{"formula": "In4PAsSb2", "sg": "R3m", "case": "at 0.5 GPa", "xc": "r²SCAN", "change in volume [%]": -0.955}
{"formula": "ordered PtS0.6SeTe0.4", "sg": "P3m1, no. 156", "case": "6 GPa", "xc": "r2SCAN+D3(BJ)", "change in volume [%]": -11.04}
{"formula": "CaIrSn", "sg": "P4/nmm", "case": "at 6 GPa", "xc": "r²SCAN", "change in volume [%]": -6.747}
{"formula": "Al4CN2O", "sg": "I-42m", "case": "at 9 GPa", "xc": "r²SCAN", "change in volume [%]": -4.284}